With OFR2, we obtain for 1T-HfTe2 (uniaxially strained by +1.6% along [11-20], zero transverse strain) a computed bandgap energy of 0.00 eV.
With MS1, we obtain for Fe5 Pd1 Pt4 (Pmmm, no. 47) a computed bandgap energy of 0.00 eV.
Calculations on C1 Ca1 Sc2 Sn1 (P4/mmm, no. 123) with DFT-HSE06 yield a computed bandgap energy of 0.00 eV.
Calculations on Rb4AuH3 (Fmmm) with DFT (LDA) (remark: doubtful: the cells may differ in a second way, such as a distortion that only some of them made, so their differences needn't come from the stated change) yield a computed bandgap energy of 1.70 eV.